Computed values

Compound; Case; Theory; Remark; Result
SiO₂ on biaxially strained Si₀.₇₅Ge₀.₂₅(001) (in-plane lattice constant of Si); Si dangling bond (backed by two Si and one Ge, a centre of the Pb family) near the interface, 0.9 Å into the Si0.75Ge0.25 from interface 1, total charge 0, reaction: Si-H + HCl → Si-Cl + H2; HSE06; "one path at one site in one model; not checked against measurements"; "initial-state energy EIS referenced to the isolated neutral passivated dangling bond and HCl(g) 0.77 eV; transition-state energy ETS referenced to the isolated neutral passivated dangling bond and HCl(g) 1.71 eV; final-state energy EFS measured from the neutral passivated site and gas-phase HCl at infinite separation -0.01 eV; ΔE of reaction, isolated reactants to isolated products -0.36 eV"
a Si dangling bond (backed by two Ge and one O) near the interface of HfO2/SiO2 on Si0.75Ge0.25(001) strained to Si; 0.4 Å into the Si0.75Ge0.25 from interface 4, the lower (001) face of Si0.75Ge0.25 against SiO2, total charge 0, reaction: among the atoms of Si-H + HCl, a step that breaks Si-H, O-H and Hf-Cl and forms Si-Cl and H-H; r2SCAN; "one path at one site in one model; not checked against measurements"; "initial-state energy EIS referenced to the isolated neutral passivated dangling bond and HCl(g) -1.63 eV; ΔE of reaction, isolated reactants to isolated products -0.90 eV"
undercoordinated C atom with three Si neighbours near the interface of 4H-SiC/SiO₂ on the polar faces of the 4H-SiC; 0.8 Å into the 4H-SiC from interface 2, the C face, (000-1), of 4H-SiC against SiO2, total charge 0, reaction: C-H + HCl → C-Cl + H2; RPBE; "one path at one site in one model; not checked against measurements"; "initial-state energy EIS referenced to the isolated neutral passivated dangling bond and HCl(g) 0.94 eV; transition-state energy ETS referenced to the isolated neutral passivated dangling bond and HCl(g) 7.21 eV; final-state energy EFS measured from the neutral passivated site and gas-phase HCl at infinite separation 3.5 eV; ΔE of reaction, isolated reactants to isolated products 3.14 eV"
(001) silicon with a SiO₂ overlayer; Si dangling bond (backed by three Si, a model of the Pb1 centre) near the interface, 0.6 Å into the Si from interface 2, total charge 0, reaction: Si-H + HCl → Si-Cl + H2; r2SCAN; "one path at one site in one model; not checked against measurements"; "initial-state energy EIS referenced to the isolated neutral passivated dangling bond and HCl(g) 0.69 eV; transition-state energy ETS referenced to the isolated neutral passivated dangling bond and HCl(g) 1.72 eV; final-state energy EFS measured from the neutral passivated site and gas-phase HCl at infinite separation 0.05 eV; ΔE of reaction, isolated reactants to isolated products -0.33 eV"